compound; case; functional; remark; XPS chemical shift of Ru 3d5/2 from the substrate component [eV]; initial-state component of the Ru 3d5/2 binding energy shift with respect to the substrate line [eV]; screening component of the substrate-referenced ruthenium 3d5/2 binding-energy shift [eV]
bare RuAl(110) surface; "surface Ru atom (bonded to 6 Al and 4 Ru, and to Sn of the adsorbate; level with the adsorbate-free surface's top heavy atom) beside reacted Sn(NMe2)4 (split into C6H18N3Sn (on Al and Ru) and C2H6N (on Al and Ru)), surface concentration Γ = 1.00 nm⁻²"; r²SCAN ΔSCF on r²SCAN+rVV10 geometries; "its lab check passed, but had no case like this; other products may be lower"; 0.13; 0.12; 0.01